{"formula": "CdZn₂Se₃", "sg": "P2₁/m", "case": "nanosheet, 2L", "xc": "HSE06+D3", "electron affinity [eV]": 3.72}